Calculated properties

crystal & space group & case & method & remark & hole effective mass (harmonic mean over directions) [m0] \\
\hline
ZrSSe & Pmn2_1, No. 31 & 2D form, layer count 3 & r²SCAN+D3(BJ) & - & 0.238 \\
ZnCaSO & Pmm2, No. 25 & - & WC & doubtful & 0.569 \\